Ru(0001), with a quarter layer of O in hcp hollows (2×2), recoil ejection of Ru from the surface, kick along the outward normal to the Ru atom, which has 9 Ru-Ru bonds to the surface and lies 1.23 Å below the highest atom, 1.01 nm² cell at 0 K, one trajectory after a recoil of 8.108 eV; r2SCAN molecular dynamics; instantaneous restoring force experienced by Ru at time 14.69 fs 2.04 eV/Å; instantaneous restoring force experienced by Ru at time 27.32 fs 2.15 eV/Å; instantaneous restoring force experienced by Ru at time 43.9 fs 2.72 eV/Å; instantaneous restoring force experienced by Ru at time 61.88 fs 2.58 eV/Å; instantaneous restoring force experienced by Ru at time 82.88 fs 2.07 eV/Å; instantaneous restoring force experienced by Ru at time 109.87 fs 1.33 eV/Å